Simulation summary

| crystal | system | functional | remark | result |
|---|---|---|---|---|
| Ga,Ta:Hf0.5Zr0.5O2, orthorhombic Pbcn, 3.12% Ga + 3.12% Ta on cation sites | fully relaxed, single Hf15Zr15GaTaO64 SQS | r2SCAN+rVV10 | not checked against measurements | min(apc, bpc, cpc) 4.939 Å; second-longest pseudocubic lattice parameter 5.184 Å; pseudocubic long-axis length 5.668 Å |
| SiO2 on Si(001) (model 2) | O atom (bonded to 2 Si at 1.61 to 1.63 Å with an angle of 140°; 1.9 Å from the defect's centre; 0.3 Å into the amorphous SiO2 from the interface) at an O vacancy with added H (charge +1; 1.3 Å into the Si from the interface) in a stack | r2SCAN ΔSCF on HSE06 geometries | atoms' shifts narrowly missed their lab check; one small model of the interface | oxygen 1s binding energy minus its average over the interior of the amorphous SiO2 lacking the defect -0.18 eV |
| interstitial H in amorphous In-Ga-Zn oxide (In:Ga:Zn = 2:2:1) | mean over 5 sites with 1 In + 1 Zn around the site | HSE | a learned potential made the glass; probably too shallow; leaves out levels buried in the valence band | filled Kohn-Sham level of H relative to the conduction band minimum, charge -1 -2.04 eV |
| wurtzite AlN with Li on 8.33% of the cation sites and Ta on 8.33% of the cation sites | stress-free, one quasi-random Al40Li4Ta4N48 cell | r²SCAN | - | static k value perpendicular to the c-axis at fixed strain 8.95; static dielectric constant parallel to c at constant strain, ε∥^S 13.39 |